Compound  Symmetry  Case  Theory  Remark  E$_{int}$ − E$_{min}$, with E$_{int}$ for the true interstitial and E$_{min}$ for the lowest-energy form, on a host site [eV]
tantalum diboride (TaB$_{2}$)  P6/mmm  Si diffusing interstitially  DFT (r2SCAN)  not checked against measurements; the ideal crystal is unstable in this method  3.21